{"formula": "pristine GaAs(110) surface", "case": "reaction SiH3(NiPr2) → SiH3* + NiPr2* (dissociative adsorption), 1.35 nm² cell", "xc": "transition-state theory on r²SCAN+rVV10", "remark": "this method missed its lab check on barriers; a higher saddle may lie on the way", "log10 of the rate constant of crossing the barrier in s⁻¹ (from the adsorbed state, 100 °C)": -5.5, "log10 of the rate constant of crossing the barrier in s⁻¹ (from the adsorbed state, 200 °C)": -1.7, "log10 of the rate constant of crossing the barrier in s⁻¹ (from the adsorbed state, 300 °C)": 0.8, "log10 of the rate constant of crossing the barrier in s⁻¹ (from the adsorbed state, 400 °C)": 2.6}